First-principles data

We ran vdW-DF2 on TiTaCSi (space group #25) and found that its computed band gap is 0.0 eV. We ran PBEsol on ordered MoGe0.5Sn0.5 (space group #166) and found that its formation energy is 0.8 eV per atom. We ran HSE06 on SrMg2H6 (strontium magnesium hydride) (space group #162) (biaxial ε∥ = -1.5%, (11-20) plane) (remark: without LO-TO splitting) and found that its highest zone-center phonon is 1366 cm⁻¹. When MgScCo2Ni2 intermetallic (space group #44) is calculated with r2SCAN+rVV10, the density of states within about 0.4 eV of the Fermi level is 0.703 states/eV per atom, the spin polarisation near the Fermi level is -42.03 %, the largest spin moment on one atom is 1.656 μB and the energy of mixing from MgScNi4 and MgScCo4 in the F-43m structure is 23.98 meV/atom.